Compound  Space group  System  Functional  Remark  Result
Y-doped m-HfO2 (space group P21/c), 6.25 cat.% Y, with 1.56% compensating and 3.12% uncompensated vacancies on the O sites  -  relaxed lattice parameters and positions (zero stress), one Hf30Y2O61 SQS, no configurational averaging  LDA  not checked against measurements  smallest of the three pseudocubic lattice parameters 5.067 Å; second-longest pseudocubic lattice parameter 5.153 Å; longest edge of the pseudocubic cell 5.215 Å
amorphous SiO2 with 4.1 OH per nm²  -  reaction O-H* + O-MoCl4* → (O)2MoCl3* + HCl (later ligand exchange; following O-H* + MoCl5 → O-MoCl4* + HCl; the grafted Mo is bonded to one O and one OH of the surface), 1.45 nm² cell  transition-state theory on rev-vdW-DF2//r2SCAN+rVV10  r2SCAN+rVV10 missed its lab check on barriers; a higher saddle may lie on the way; one patch of a glass that a learned potential made; the products lie above the transition state  decadic logarithm of the kinetic constant for passing over the barrier, k in s⁻¹, at 100 °C 6.6; decadic logarithm of the kinetic constant for passing over the barrier, k in s⁻¹, at 200 °C 7.7; decadic logarithm of the kinetic constant for passing over the barrier, k in s⁻¹, at 300 °C 8.5; decadic logarithm of the kinetic constant for passing over the barrier, k in s⁻¹, at 400 °C 9.0
the reaction cyclo[CH(O)CH2CH2CHCHCH]* → cyclo[CH(O)CH2CHCHCHCH]* + H* on Mo(110)  -  -  harmonic transition-state theory on optB88-vdW//rev-vdW-DF2  the same calculation in rev-vdW-DF2 missed its lab check on barriers  log10 of the forward rate constant in s⁻¹ at 200 °C 11.3; log10 of the forward rate constant in s⁻¹ at 300 °C 11.6; log10 of the forward rate constant in s⁻¹ at 400 °C 11.9; base-10 logarithm of the per-site reverse rate constant in s⁻¹ at 300 °C and unit coverages 5.9
bare (0001)-oriented cobalt surface  -  C atom (in C4H4S; bonded to H, C and S, and to Co of the surface) of reacted thiophene (rearranged), θ = 1.19 nm⁻²  PBEsol ΔSCF on r2SCAN+rVV10 geometries  not checked against measurements; other products may be lower  core-level C 1s binding-energy shift (relative to C bonded to H, C and S in gaseous thiophene, after adding the adsorbate-free surface's work function) -1.42 eV
InH(NiPr2)⁻ formation by electron attachment to gas-phase InH2(NiPr2) with loss of a neutral hydrogen atom  -  -  ωB97M-V//ωB97X-D3(BJ)  not checked against measurements  minimum energy thermochemically required for the reaction at 0 K 1.39 eV
aqueous conversion of [RuF(OH)(H2O)4]²⁺ (octahedral, triplet) to [RuF(OH)(H2O)4]²⁺ (octahedral, singlet)  -  -  PBE0-D3(BJ)/SMD//B3LYP-D4 with no outer waters  not checked against measurements  standard Gibbs energy change (ΔG°, 25 °C) 42.9 kJ/mol
bare Co(0001) versus amorphous HfO2 with 6.7 OH per nm²  -  initial uptake of tetrakis(dimethylamido)hafnium after the inhibitor 3-hexyne (100 Pa; a layer with a one-molecule gap in each cell wherever it stays), precursor at 10 Pa  transition-state theory on rev-vdW-DF2//r2SCAN+rVV10 (no better than guessing on published processes)  this method missed its lab check on sticking probabilities; first steps on ideal surfaces, not a film's selectivity; one patch of a glass that a learned potential made; this approach missed its lab check on selectivity; uptake on Co(0001) is rough  log10 of the ratio of the uptake rate on Co(0001) to that on HfO2 at 150 °C -12.9; log10 of the ratio of the uptake rate on Co(0001) to that on HfO2 at 250 °C -12.2; log10 of the ratio of the uptake rate on Co(0001) to that on HfO2 at 350 °C -11.5
gas-phase silylation Si(CH3)3(N(CH3)2) + Si2H6 → CH3N(CH3)Si(CH3)2SiH3 + SiH3CH3  -  -  transition-state theory with Eckart tunneling on ωB97M-V//ωB97X-D3(BJ)  not checked against measurements  base-10 logarithm of the high-pressure-limit probability of reaction per collision at 100 °C -53.3; base-10 logarithm of the high-pressure-limit probability of reaction per collision at 200 °C -43.5; base-10 logarithm of the high-pressure-limit probability of reaction per collision at 300 °C -37.0; base-10 logarithm of the high-pressure-limit probability of reaction per collision at 400 °C -32.5
benzotriazole adsorbed on diamond(100)-(2×1), with one H on each dimer atom  -  molecularly adsorbed at 0.99 per nm²  rev-vdW-DF2//r2SCAN+rVV10  not checked against measurements  ΔE_ads (negative means binding) -0.51 eV
InGaZnO4 (amorphous, low density, 5.53 g/cm³)  -  O atom (bonded to 1 In, 1 Ga and 1 Zn; to 2 In, 1 Ga and 1 Zn without the defect; 1.54 Å from the defect) at an O vacancy holding one H (charge +1; as H on metal; the missing O was bonded to 1 In and 2 Zn; nearest metals Zn at 1.5 Å, Zn at 1.6 Å, In at 2.5 Å, Ga at 2.9 Å and Zn at 3.4 Å)  r2SCAN  not checked against measurements; a learned potential made the glass; without the cell's charged background, about 0.2 eV higher per unit of positive charge; with the core hole its sign may differ  O 1s binding energy shift in the initial-state approximation, relative to the O mean in the pristine film -0.22 eV; O 1s BE shift (initial state only, same atom, defective minus pristine) -0.11 eV
a-HfO2 (6.7 OH/nm²)  -  surface Hf atom (bonded to 6 O, and to Cl of the adsorbate; 3.1 Å below the adsorbate-free surface's top heavy atom) beside intact adsorbed SiCl4, θ = 0.84 nm⁻²  HSE06 ΔSCF on r2SCAN+rVV10 geometries  its lab check passed, but had no case like this; one small patch, and a learned potential made the glass; its calibration, in a metal, may not carry over; at best metastable, as a reacted form is lower; less sure for a transition metal in a compound  Hf 4f7/2 XPS peak position on a binding-energy scale zeroed at the adsorbate-free surface's vacuum level and calibrated with one measured line 21.10 eV
outward diffusion of H at the Pd(100) surface  -  1.6 H atoms/nm², from its most stable site up to 2.15 Å deep to that on the surface  RPBE on rescaled rev-vdW-DF2 geometries  -  energy barrier for the entire pathway, neglecting zero-point vibrational energy 0.03 eV
wurtzite Al0.67Sc0.33N doped with 8.33% B on the cation sites  -  0 GPa, one Al28Sc16B4N48 quasirandom supercell, lowest of the unconstrained ferroelectric switching paths found, 48 formula units  PBEsol  not checked against measurements  switching barrier E_b 49.1 meV per formula unit
Al2O3/In0.5Ga0.5As(001) stack (cation-terminated substrate)  -  O atom (bonded to 3 Al at 1.77 to 2.12 Å; 2.8 Å from the defect's centre; 2.7 Å into the amorphous Al2O3 from the interface) at an O vacancy (charge 0; 3.3 Å into the amorphous Al2O3 from the interface) in a stack  PBEsol ΔSCF on HSE06 geometries  atoms' shifts narrowly missed their lab check; one small model of the interface; the alloy is an ordered stand-in  O 1s core-level shift (CLS) referenced to the same atom in the defect-free cell 0.45 eV; initial-state component of the O 1s CLS vs. the same atom in the defect-free cell 0.59 eV; final-state contribution to the O 1s core-level shift relative to the same atom without the defect -0.14 eV
amorphous multicomponent oxide with In, Ga and Zn cations in a mole ratio of 2:1:1  -  Ga atom (neighbours O at 1.81, 1.88 and 1.90 Å; nearest metal Zn at 3.14 Å; 1.75 Å from the defect) with the most spin in its sphere at an O vacancy (charge +1; the missing O was bonded to 1 In and 2 Ga; nearest metals Ga at 1.8 Å, In at 2.0 Å, Ga at 2.2 Å, Zn at 3.4 Å and In at 3.6 Å)  LAK on r2SCAN geometries  not checked against measurements; a learned potential made the glass; the isotropic part lacks core polarization; this form is never the stable one in HSE06  a_iso for ⁶⁹Ga 1805 MHz; ⁶⁹Ga hyperfine tensor principal component with the smallest absolute value 1732 MHz; ⁶⁹Ga hyperfine coupling A_yy (intermediate-magnitude principal value) 1734 MHz; principal value of A(⁶⁹Ga) with the largest magnitude 1949 MHz
[Cr(C2H6O7P2)(H2O)4]⁺ in aqueous solution  -  octahedral, quartet, ligand bound by 2 phosphoryl O, protonated at alcohol O and phosphoryl O ×2; ligand, in any protonation state: 1-hydroxyethane-1,1-diphosphonate  ωB97M-V/SMD//B3LYP-D4 with no outer waters  -  q_IAO(Cr) 1.56 e; intrinsic atomic orbital charge on the 1-hydroxyethane-1,1-diphosphonate ligand -1.28 e; IAO group charge averaged over the water ligands 0.18 e; IAO charge on the most positive H 0.449 e; N_α − N_β on Cr 2.90
4H-SiC  -  F on the C site neighboring a C vacancy (F_C–V_C), 4H polytype, charge +2, spin 1/2, on the quasi-cubic site of C and the quasi-cubic site of C, about C1 symmetry, nucleus: Si with 3 C at 1.86 to 1.91 Å and 1 Si at 2.60 Å, 3.2 Å from the atom with the most spin  DD-PBE0 on HSE06 geometries  -  spin-up minus spin-down electron count in the atom's Voronoi cell 0.184 electrons
tetragonal CuAl2  I4/mcm  Ga on the Al site (Ga_Al)  r2SCAN  not checked against measurements  E_sol(Ga), μ_Ga = E_bulk(Ga), μ_Al = E_bulk(Al) 0.23 eV
HF-aided reaction of liquid water with Si(SiH3)3-F (a cluster model of silicon after a halogen etch) that breaks the Si-F bond  -  3 additional explicit water molecules, 1 M etchant, associative mechanism  PBE0-D3(BJ)/SMD//B3LYP-D4  this method missed its lab check; no saddle was found, so a constrained structure stands in for it  Gibbs energy of activation Δ‡G for TS1 measured from the isolated reactants (formation of the Si-O bond, 25 °C) 65.8 kJ/mol
[Ta(SO4)2(OH)(H2O)3](aq)  -  dodecahedral, singlet, ligand bound by 4 sulfuryl O; ligand, in any protonation state: sulfate  B3LYP-D4/C-PCM with 12 explicit outer waters  -  mean bond length from Ta to the ligand's sulfuryl O 2.163 Å; mean tantalum–oxygen distance for coordinated OH⁻ 1.944 Å; average Ta–OH₂ bond length 2.126 Å; H-bond count with outer waters (solute as donor) 6; number of hydrogen bonds donated to the solute by outer-shell water molecules 2
Ni at the Σ9 (221)[1-10] symmetric tilt grain boundary in fcc Cu  -  one solute atom per 0.77 nm²  r2SCAN  not checked against measurements  surface segregation energy from a substitutional site in bulk Cu, solute at its most stable site on either fracture surface (negative if bound) 0.03 eV
AlN  -  Sc on the Al site neighboring interstitial H (Sc_Al–H_i), charge +1, Cs symmetry, local vibrational mode: the highest of 3, mainly a stretch of N-H  r2SCAN  -  proportion of the vibrational mode's kinetic energy localised on the hydrogen of the defect 0.94; fractional contribution to the kinetic energy of the mode from one nitrogen atom located 1.03 Å from the defect hydrogen 0.06; polar angle θ of the displacement relative to c (defect H) 72 degrees
polar orthorhombic (Pca21) ZrO2 with Ca on 3.12% of the cation sites and compensating vacancies on 1.56% of the O sites  -  (001) film at +2% biaxial strain, one quasi-random Zr31CaO63 cell  PBEsol  not checked against measurements  average low-frequency dielectric constant at constant strain 29.0; out-of-plane static dielectric constant at fixed strain 30.5; one third of the trace of the optical dielectric tensor 5.43; static dielectric constant for E ∥ a (long axis), clamped cell 24.0; static dielectric tensor component ε_22 at constant strain 32.7; static dielectric constant along the polar c axis at fixed strain 30.5
gas-phase dissociation MoCpBr → MoCp + Br  -  -  CCSD(T)//ωB97X-D3(BJ)  not checked against measurements  dissociation energy at 0 K 4.79 eV